Calculated properties

PBE gives monoclinic Fe₂LuO₄ (C2/m) (under biaxial strain of +2% in the (001) plane) (remark: doubtful) a strain-induced change in total energy of 5.766 meV per atom.